Calculated properties

[DFT (r2SCAN)] ruthenium monosilicide (RuSi) (space group Pm3̄m, #221), bound I–vacancy pair, with the vacancy on the Ru site,, 8 Si and 6 Ru around the iodine atom: vibrational energy ħω of I in the fixed host (lowest of three modes) = 16 meV, vibrational energy ħω of I in the fixed host (middle of three modes) = 16 meV, vibrational energy ħω of I in the fixed host (highest of three modes) = 16 meV